Computed values

DFT-r2SCAN run on ZrSrSbAsO₈ [Cm] finished: E_f = -2.29 eV atom⁻¹